Computed values

Q: What does RPBE//rev-vdW-DF2 give for the reaction Al(Me-amd)(CH3)2* → Al(Me-amd)(CH3)* + CH3* on Al-terminated Ni2Al3(10-11) (Me-amd: N,N'-dimethylacetamidinate)?
A: The activation barrier relative to the adsorbed reactant is 0.49 eV and the transition-state level on the energy profile, with the gas-phase reactant as zero is -0.02 eV.

Task: estimate the r2SCAN+rVV10//rev-vdW-DF2 result for the surface step Rh(CF₃C(O)CC(CF₃)O)(CO)₂* → Rh(CO)₂* + CF₃C(O)CC(CF₃)O* on the Rh(211) surface (remark: the same calculation in rev-vdW-DF2 missed its lab check; the barrier may be too low, as DFT didn't follow the whole path; the slab's lower magnetic state isn't used).
Answer: activation barrier relative to the adsorbed reactant 0.71 eV

Task: estimate the optB88-vdW//rev-vdW-DF2 result for the dissociation of adsorbed SiH₃CH₃ into adsorbed SiH₂CH₃ and H on F-covered, Si-terminated tetragonal MoSi₂(112) (16.9 F nm⁻²) (A = 1.24 nm²) (remark: the same calculation in rev-vdW-DF2 missed its lab check on clean surfaces' barriers; the surface itself rearranges; the layer has a lower arrangement that the search missed; the layer rearranges into a higher form than its reference, and a lower one may exist; may include a further rebuilding of the surface; only an estimate, as no saddle converged).
Answer: activation barrier relative to the adsorbed reactant 1.41 eV

Task: estimate the RPBE//rev-vdW-DF2 result for the surface reaction CHCHCHCHC_ads → CCHCHCHC_ads + H_ads on RuAl(110), Al/Ru termination.
Answer: activation barrier relative to the adsorbed reactant 0.02 eV

Task: estimate the optB88-vdW//rev-vdW-DF2 result for the reaction Mo((CH3)3CN)2(N(CH3)2)2* → Mo(CH3C(CH2)(CH3)N)((CH3)3CN)(N(CH3)2)2* + H* on Mo(110) precovered with 14.3 Al per nm² (1.75 nm² cell) (remark: the same calculation in rev-vdW-DF2 missed its lab check on clean surfaces' barriers).
Answer: activation barrier relative to the adsorbed reactant 1.28 eV, transition-state level on the energy profile, with the gas-phase reactant as zero -0.93 eV and difference in gas-referenced transition-state energy between the covered and clean surfaces (covered − clean) 2.89 eV

Q: What does optB88-vdW//rev-vdW-DF2 give for (CH₃)₂NNH₂(ads) → CH₃N(CH₂)NH₂(ads) + H(ads) on Ru(0001) with 1.3 nm⁻² of preadsorbed hexafluoroacetylacetonate (1.59 nm² cell, hfac: hexafluoroacetylacetonate) (remark: the same calculation in rev-vdW-DF2 missed its lab check on clean surfaces' barriers)?
A: The activation barrier relative to the adsorbed reactant is 0.67 eV.

Q: What does RPBE//rev-vdW-DF2 give for H₂O₂* → 2 OH* on O-precovered Ir(111) (9.7 O/nm²) (A = 1.03 nm²) (remark: the layer rearranges into a higher form than its reference, and a lower one may exist; a structure isn't fully relaxed; the search may have missed a lower arrangement of the layer; the reactant is unbound in this method, so this means little)?
A: The activation barrier relative to the adsorbed reactant is 0.26 eV.

Task: estimate the r2SCAN+rVV10//rev-vdW-DF2 result for the elementary step Hf(NH₂)I₃* → HfI₃* + NH₂* on HfN(100) with mixed Hf/N termination (remark: the same calculation in rev-vdW-DF2 missed its lab check).
Answer: activation barrier relative to the adsorbed reactant 1.49 eV

Q: What does optB88-vdW//rev-vdW-DF2 give for the reaction Al(N(CH3)2)* → Al* + N(CH3)2* on Al/Cu-terminated θ-CuAl2(101) (remark: the same calculation in rev-vdW-DF2 missed its lab check)?
A: The activation barrier relative to the adsorbed reactant is 0.50 eV.

Task: estimate the optB88-vdW//rev-vdW-DF2 result for the reaction Co(tmeda)Cl2* → CoCl2* + tmeda* on Si-terminated CoSi2(111) precovered with 5.4 CH3 per nm² (1.49 nm² cell, tmeda: tetramethylethylenediamine) (remark: the same calculation in rev-vdW-DF2 missed its lab check on clean surfaces' barriers; the surface itself rearranges; DFT didn't follow the whole path).
Answer: activation barrier relative to the adsorbed reactant 1.03 eV and difference in gas-referenced transition-state energy between the covered and clean surfaces (covered − clean) 0.50 eV

Q: What does RPBE//rev-vdW-DF2 give for the reaction Ni(tmeda)Cl2* → Ni(CH3N(CH3)CH2CHN(CH3)CH3)Cl2* + H* on Al/Ni-terminated NiAl(110) precovered with 21.9 Ni per nm² (1.64 nm² cell, tmeda: tetramethylethylenediamine) (remark: may include the slab's own magnetism; the program warned about an electronic state; an adsorbed state may be short-lived; the barrier may be too low, as DFT didn't follow the whole path; may be bound too weakly, as this method favours another spin)?
A: The activation barrier relative to the adsorbed reactant is 1.57 eV.

Q: What does optB88-vdW//rev-vdW-DF2 give for the elementary step NH₃* → NH₂* + H* on CoAl(110) (Al/Co termination, I precoverage 3.3 nm⁻²) (A = 0.91 nm²) (remark: the same calculation in rev-vdW-DF2 missed its lab check on clean surfaces' barriers)?
A: The activation barrier relative to the adsorbed reactant is 0.93 eV, the reverse reaction barrier with respect to separately adsorbed products is 1.44 eV and the difference in gas-referenced transition-state energy between the covered and clean surfaces (covered − clean) is -0.15 eV.

Task: estimate the rev-vdW-DF2 result for cyclopentadienyl formation on Pt(111) via cyclo[CH(O)CHCHCHCH]* → C5H5* + O* (remark: this method missed its lab check).
Answer: activation barrier relative to the adsorbed reactant 1.06 eV

Q: What does rev-vdW-DF2 give for the reaction SiCl4* → SiCl3* + Cl* on Si-terminated tetragonal WSi2(112) precovered with 6.4 Br per nm² (1.24 nm² cell) (remark: this method missed its lab check on clean surfaces' barriers; the surface itself rearranges; the layer rearranges into a lower form than its reference; the layer has a lower arrangement that the search missed; counts from the reactant's rearranged layer; the top may be too high, as its layer is in a higher form than the reactant's)?
A: The activation barrier relative to the adsorbed reactant is 1.80 eV.

Task: estimate the rev-vdW-DF2 result for the reaction SiI2CH3* → SiICH3* + I* on Si-terminated HfSi(210) (axes b < c < a) (remark: this method missed its lab check).
Answer: activation barrier relative to the adsorbed reactant 0.05 eV

Q: What does optB88-vdW//rev-vdW-DF2 give for Al(N(CH₃)₂)2(C5H5)* → Al(N(CH₃)₂)(C5H5)* + N(CH₃)₂* on RhAl(110) (Al/Rh termination) (remark: the same calculation in rev-vdW-DF2 missed its lab check; an adsorbate's ring lies on the surface, and has nearly left its metal)?
A: The activation barrier relative to the adsorbed reactant is 0.55 eV.

Task: estimate the RPBE//rev-vdW-DF2 result for dissociation of adsorbed Si₂H₆ into adsorbed SiH₃SiH₂ and adsorbed H on Ni-terminated δ-Ni₂Si(100), axes ordered b < a < c, at a PF₃ precoverage of 2.9 nm⁻² (A = 1.05 nm²) (remark: the layer rearranges into a higher form than its reference, and a lower one may exist; it may split as it lands).
Answer: activation barrier relative to the adsorbed reactant 0.03 eV

Task: estimate the rev-vdW-DF2 result for the reaction Ti(CH2)(CH3)Cp2* → Ti(CH3)Cp2* + CH2* on Si-terminated C49-TiSi2(021) (axes a < c < b) (remark: this method missed its lab check).
Answer: activation barrier relative to the adsorbed reactant 0.79 eV

Q: What does rev-vdW-DF2 give for the reaction Ru(acac)2(CO)2* → Ru(acac)(CO)2* + acac* on Ru/Si-terminated CsCl-type RuSi(110) (acac: acetylacetonate) (remark: this method missed its lab check; DFT didn't follow the whole path)?
A: The activation barrier relative to the adsorbed reactant is 0.88 eV.

Task: estimate the RPBE//rev-vdW-DF2 result for the cleavage of CH₃C(CH₂)CH₃* into CH₃C(CH₂)CH₂* and H* on Al/Cu-terminated η2-CuAl(001) (setting with b shortest and a longest).
Answer: activation barrier relative to the adsorbed reactant 1.13 eV and transition-state level on the energy profile, with the gas-phase reactant as zero 0.91 eV

Q: What does optB88-vdW//rev-vdW-DF2 give for the reaction Mo((CH3)3CN)2(NH2)* → Mo((CH3)3CN)(NH2)* + (CH3)3CN* on Mo/N-terminated β-Mo2N(001) (remark: the same calculation in rev-vdW-DF2 missed its lab check; the program warned about an electronic state; only an estimate, as no saddle converged)?
A: The activation barrier relative to the adsorbed reactant is 0.86 eV.

Task: estimate the RPBE//rev-vdW-DF2 result for the reaction SiH2I2* → SiHI2* + H* on Ni/Si-terminated NiSi(111) precovered with 1.9 Me-amd per nm² (1.54 nm² cell, Me-amd: N,N'-dimethylacetamidinate) (remark: a pose with a barely broken bond is lower; an adsorbed state may be short-lived; it may split as it lands; the layer rearranges into a higher form than its reference, and a lower one may exist; the search may have missed a lower arrangement of the layer; getting through the layer probably has a higher barrier; only an estimate, as no saddle converged; the reactant is unbound in this method, so this means little).
Answer: activation barrier relative to the adsorbed reactant 0.59 eV

Q: What does optB88-vdW//rev-vdW-DF2 give for Si₂Cl₆(a) → SiCl₂SiCl₃(a) + Cl(a) on Si-terminated Mo₃Si(110) predosed to a coverage of 14.8 F atoms/nm² (A = 1.35 nm²) (remark: the same calculation in rev-vdW-DF2 missed its lab check on clean surfaces' barriers; the surface itself rearranges; the layer rearranges into a lower form than its reference; the layer has a lower arrangement that the search missed; counts from the reactant's rearranged layer; the top may be too high, as its layer is in a higher form than the reactant's; may include a further rebuilding of the surface; a lower path may have been missed)?
A: The activation barrier relative to the adsorbed reactant is 2.48 eV.

Q: What does rev-vdW-DF2 give for the reaction Al(N(CH3)2)2Cl* → Al(N(CH3)2)2* + Cl* on Al-terminated D023-ZrAl3(110) (remark: this method missed its lab check)?
A: The activation barrier relative to the adsorbed reactant is 0.28 eV and the transition-state level on the energy profile, with the gas-phase reactant as zero is -2.73 eV.